Task: estimate the mBJ result for GeHfO3 [Pm-3m].
Answer: calculated direct band gap 2.643 eV

Task: estimate the HSE06+D3 result for CCl3F3Si [C2/m].
Answer: calculated direct band gap 7.929 eV and hole conductivity effective mass (directional harmonic mean) 2.952 m₀

Q: What does HSE12s give for Au2Ca2STeF2 [P4mm]?
A: The calculated direct band gap is 1.062 eV.

Task: estimate the HSE06+D3 result for PtSn2ZrSe8 [P2/m] (pressurized to 2 GPa).
Answer: calculated direct band gap 0.925 eV

Q: What does evGW0@r2SCAN give for HgCl2 [Pnma]?
A: The calculated direct band gap is 5.782 eV.
Measurements on it find a band gap of 4.4 eV.

Q: What does LDA give for Na2Pt3O4 [Immm]?
A: The calculated direct band gap is 0.419 eV.

Task: estimate the HSE06 result for Ag6GeSO8 [I41/amd] (+1.5% shear strain between [100] and [001]).
Answer: calculated direct band gap 0.792 eV

Task: estimate the LDA result for Ag3GeF7 [R3m] (uniaxial strain ∥ [11-20]: +3%).
Answer: calculated direct band gap 0.542 eV

Q: What does HSE06@PBE give for CdPbSe2 [P3m1]?
A: The calculated direct band gap is 2.200 eV.

Task: estimate the M06-SX result for beryllium telluride (BeTe) [P-3m1].
Answer: calculated direct band gap 3.799 eV and hole conductivity effective mass (directional harmonic mean) 0.341 m₀
Experiment gives BeTe (F-43m) a smallest direct gap of 4.1 eV (298 K).

Task: estimate the B3LYP result for KAsS3 [Immm].
Answer: calculated direct band gap 2.591 eV

Q: What does DD-r2SCANH give for GaCuBeS3 [Cc]?
A: The calculated direct band gap is 3.082 eV.